We ran DFT (r2SCAN) on C4 Hf11 N16 Sc9 (space group C2/m) and found that its energy of formation is -1.92 eV/atom.
We ran revTPSS on Ge2 Ir1 Rh1 (space group Pmn21) and found that its energy of formation is -0.47 eV/atom.